Computed values

According to LDA, the (110) surface of IrCuAl2 in P4/mmm (12.6 Å film) (remark: doubtful) has a density of states within about 0.2 eV of the Fermi level of 0.361 states/eV per atom.
According to PBE, FeCoPd2 in Pmmm has a density of states within about 0.2 eV of the Fermi level of 0.982 states/eV per atom, a mean Fermi velocity of 2.809 10⁵ m/s, a spin polarisation near the Fermi level of -70.98 % and a largest spin moment on one atom of 3.054 μB.
At the r²SCAN level, InPb4Te5(110) surface in I4/mmm (12.8 Å thick film) shows a density of states within about 0.2 eV of the Fermi level of 0.144 states/eV per atom.
According to PBEsol, NiAl2(001) surface in Immm (16.0 Å thick film) has a density of states within about 0.2 eV of the Fermi level of 0.465 states/eV per atom.
According to PBEsol, TiNb(110) surface in I41/amd (4.6 Å thick film) has a density of states within about 0.2 eV of the Fermi level of 1.407 states/eV per atom.
At the PBE level, WAlAs(110) surface in I4mm (7.0 Å thick film) shows a density of states within about 0.2 eV of the Fermi level of 0.688 states/eV per atom.
According to PBE, the (110) surface of Si2CGe in Pmn21 (9.2 Å film) has a density of states within about 0.2 eV of the Fermi level of 0.233 states/eV per atom.
At the PBEsol level, a (11-20) film of AsP (about 9 Å thick, with Si for the outermost As) shows a density of states within about 0.2 eV of the Fermi level of 0.530 states/eV per atom.
According to WC, the (100) surface of ZrTa2 in I4/mmm (8.4 Å film) has a density of states within about 0.2 eV of the Fermi level of 1.290 states/eV per atom.
At the revPBE level, a (110) surface slab of MnGa (film thickness ~9 Å, {100}-oriented with respect to the parent cubic axes) shows a density of states within about 0.2 eV of the Fermi level of 0.644 states/eV per atom, a spin polarisation near the Fermi level of -2.66 % and a largest spin moment on one atom of 2.704 μB.
At the PBE+D3(BJ) level, a sheet of Y2C2IBr in Cm (2 layers) shows a density of states within about 0.2 eV of the Fermi level of 0.295 states/eV per atom.
According to PBEsol, rocksalt indium monophosphide(001) surface (11.1 Å thick film) has a density of states within about 0.2 eV of the Fermi level of 0.518 states/eV per atom.